MnNiPtZn [I-4m2, tetragonal]
functional: r2SCAN meta-GGA
EFG V_zz (Mn): -1.80 ×10²¹ V/m²
asymmetry parameter of the electric field gradient at Mn: 0.00
Mn quadrupolar coupling constant C_Q (absolute value): 14.3 MHz
highest NQR transition frequency for Mn: 4.30 MHz
EFG V_zz (Ni): 2.44 ×10²¹ V/m²
asymmetry parameter of the electric field gradient at Ni: 0.00

Na2Ru2O7 [C2/m]
functional: r2SCAN meta-GGA
MFA critical temperature T_c: 607 K
θ_CW: -547 K
magnon energy bandwidth: 160 meV
maximum magnon velocity v_max: 74 km/s